Computed values

crystal, case, method, remark, result
B–O bond cleavage in B(OH)2-OSi(OH)3 (a borosilicate glass cluster model) by OH⁻ in aqueous solution, "2 further explicit waters, etchant at 1 mol/L, associative path", ωB97M-V/SMD//B3LYP-D4, this method missed its lab check, "Gibbs free energy barrier at 25 °C (largest rise from the reactants or any preceding minimum) 48.8 kJ/mol; log10 k (Eyring, per bond, k in s⁻¹, 25 °C, 1 M etchant) 4.2"
aqueous-phase reaction SiF3-OSi(OH)3 + H2O (+ CH3COOH) breaking the Si-O bond (cluster model of SiO2), "3 further explicit waters, etchant at 1 mol/L, associative path", r2SCAN-D4/SMD//B3LYP-D4, this method missed its lab check; a lower path may exist, "Gibbs free energy barrier at 25 °C (largest rise from the reactants or any preceding minimum) 30.9 kJ/mol; log10 k (Eyring, per bond, k in s⁻¹, 25 °C, 1 M etchant) 7.4"
H3PO4-induced splitting of Si(OH)3-OSi(OH)3 (SiO2 model cluster) at its Si–O bond under aqueous conditions, "1 further explicit water, etchant at 1 mol/L, an alternative to the lowest path found, associative path", LC-ωPBE-D3(BJ)/SMD//B3LYP-D4, this method missed its lab check, Gibbs free energy barrier at 25 °C (largest rise from the reactants or any preceding minimum) 76.8 kJ/mol
reaction of Ge(SiH3)2(OH)–SiH3 (model compound for SiGe) with HF and the H3O⁺ ion that cleaves the Ge–Si linkage in water, "3 further explicit waters, etchant at 1 mol/L, its parts already together, an alternative to the lowest path found, dissociative path", ωB97M-V/C-PCM//B3LYP-D4, "this method missed its lab check; rough, as a constrained structure stands in for a saddle; ωB97M-V's barriers for Ge and SiGe are far above those from measured etch rates", Gibbs free energy barrier at 25 °C (largest rise from the reactants or any preceding minimum) 176.8 kJ/mol